DFT results

According to r2SCAN meta-GGA, Fr<sub>3</sub>NbF<sub>8</sub> (I-42m, No. 121) has a hole mass (in the ab plane) of 42 m_e. According to r2SCAN meta-GGA, Na<sub>2</sub>PdO<sub>3</sub> (C2/m, No. 12) has an electron mass (along b) of 1.3 m_e, an electron mass (at 13° from [101]) of 1.4 m_e and an electron mass (at 15° from [10−1]) of 3.2 m_e. At the r2SCAN meta-GGA level, Mg<sub>5</sub>HfIn<sub>6</sub> (Immm, No. 71) shows an absorption of a small sphere in water (400 to 700 nm) of 9.8 μm²/μm³ and an absorption of a small sphere in water (700 to 1350 nm) of 3.0 μm²/μm³. At the r2SCAN meta-GGA level, CoNiIrGa (F-43m, No. 216) shows an electrons per atom (filled shells, Co 3d) of 7.8, a band centre from the Fermi level (filled shells, Co 3d) of -2.39 eV, an electrons per atom (filled shells, Ni 3d) of 8.7, a band centre from the Fermi level (filled shells, Ni 3d) of -2.48 eV, an electrons per atom (filled shells, Ir 5d) of 8.2 and a band centre from the Fermi level (filled shells, Ir 5d) of -3.26 eV. According to r2SCAN meta-GGA, La<sub>2</sub>PtCuGe<sub>2</sub> (P-6m2, No. 187) has a unscreened plasma energy of free electrons of 3.04 eV, a least unscreened plasma energy over polarisations of 0.92 eV, a lowest plasmon of 13.41 eV, a plasmonic quality −ε1/ε2 at 633 nm of 0.42, a sunlight absorbed by an opaque piece of 47 % and a daylight through a 10 nm film of 49 %. At the r2SCAN meta-GGA level, Pd2CuAu4 (C2/m) shows a nearest neighbours (Pd–Au) of 2.76 Å and a nearest neighbours (Cu–Au) of 2.77 Å. According to r2SCAN meta-GGA, Sc<sub>5</sub>HfC<sub>4</sub> (C2/m, No. 12) has an elastic constant (C44) of 74.2 GPa, an elastic constant (C55) of 72.3 GPa, an elastic constant (C66) of 97.8 GPa, an elastic constant (C15) of -1.9 GPa, an elastic constant (C25) of -4.1 GPa and an elastic constant (C35) of -1.2 GPa. According to r2SCAN+rVV10, NaTl<sub>2</sub>InI<sub>4</sub> (P2/m, No. 10) has an electrons per atom (filled shells, I 5p) of 5.3 and a band centre from the valence band top (filled shells, I 5p) of -2.66 eV.